| Crystal | Symmetry | System | Method | Remark | Result |
|---|---|---|---|---|---|
| hexagonal lanthana | #164 | Si incorporated on the O sublattice (Si(O)), 2d site, 4 La + 3 O neighbours, mean distance 2.60 Å | DFT-HSE06 | - | nearest-neighbour Si–O distance, charge state +6 1.62 angstrom; off-centre displacement of the Si atom at charge +6 0.80 angstrom; nearest-neighbour Si–O distance, charge state +4 1.70 angstrom; off-centre displacement of the Si atom at charge +4 0.78 angstrom; nearest-neighbour Si–O distance, charge state 0 1.79 angstrom; off-centre displacement of the Si atom at charge 0 1.22 angstrom |
| gaseous CHClBr2 | - | name: dibromochloromethane | ωB97X-D3(BJ) | - | vibrational zero-point energy 0.524 eV; lowest harmonic vibrational wavenumber 172 cm^-1; maximum harmonic wavenumber ν̃_max 3215 cm^-1 |
| the gas-phase dissociative electron attachment e⁻ + PtCp(OH) → PtCp + OH⁻ | - | - | PBE0-D3(BJ)//ωB97X-D3(BJ) | not checked against measurements | thermodynamic threshold energy at 0 K 2.11 eV |
| a-In-Ga-O (cation ratio In:Ga = 1:1) | - | Ga atom (bonded to 5 O at 1.85 to 2.35 Å), quenched sample no. 2, free of defects | LAK on r2SCAN geometries | such values missed their lab check; a learned potential made the glass | C_Q (e²qQ/h) of ⁷¹Ga -23.5 MHz |
| the reaction Al(N(CH3)2)(CH3)2* → Al(CH3)2* + N(CH3)2* on Al-terminated γ-TiAl(110) | - | - | optB88-vdW//rev-vdW-DF2 | the same calculation in rev-vdW-DF2 missed its lab check; further bonds break past the saddle | forward barrier E_a,fwd, referenced to the adsorbed reactant 0.70 eV; transition-state energy referenced to the vapor-phase reactant -1.05 eV |
| a-Ga-Zn-O (cation ratio Ga:Zn = 1:1) | - | H atom (neighbours Zn at 1.58 Å (which has 3 O); nearest O at 2.48 and 2.55 Å) at interstitial H (charge -1; as H on metal; nearest metals Zn at 1.6 Å, Ga at 2.2 Å, Ga at 2.4 Å, Ga at 2.9 Å and Ga at 3.0 Å) | LAK on r2SCAN geometries | such values missed their lab check, which had only other elements; a learned potential made the glass; usually not the lowest form at this charge | C_Q(²H) 0.068 MHz; EFG tensor asymmetry 0.25 |
| surface-hydroxylated anatase TiO2(001) (4.7 OH_t/nm²) | - | N atom (in NH4, which has no bond to the surface; bonded to 4 H; donating 3 H bonds to O) of reacted NH3 (turned into NH4 (with H from the slab, with no bond to the surface)), at a coverage of 0.78/nm² | PBEsol ΔSCF on r2SCAN+rVV10 geometries | not checked against measurements; the real surface's full reconstruction is left out; other products may be lower | N 1s binding energy shift relative to N bonded to 3 H in gas-phase NH3 1.81 eV |
| SnO2 (P42/mnm) with Ce on 6.25% of the Sn sites (1.7×10²¹ cm⁻³) | - | periodic array of neutral dopants, at the undoped r2SCAN lattice, no spin-orbit coupling | DFT-r2SCAN | not checked against measurements | folding-corrected conduction band slope dE/dk relative to the undoped band's, at the energy one electron per dopant would fill up to 0.93; unfolded CB spectral weight at E_F assuming 1 e⁻ per dopant 73 %; Ce contribution to the conduction band at the energy reached by filling it with one electron per dopant 8.9 %; conduction-band character from the original atom on the dopant site before substitution, at the one-electron-per-dopant Fermi level 3.2 % |